Calculated properties

compound; space group; case; theory; remark; result
TaWMoRu; F-43m, #216; -; PBEsol; -; formation energy from the elements -0.09 eV per atom
ordered ZnS0.625Se0.375; P3m1, #156; biaxial ε∥ = +1%, (0001) plane; PBEsol; -; atomic volume 20.7 Å³ per atom
TlMnF3; Pm-3m; -; PBE; not the ground state; K0 65 GPa
TiW2MoS8; P3m1; -; optB88-vdW; -; electronic DOS in a window of about ±0.4 eV centered on the Fermi energy 0.137 states/eV per atom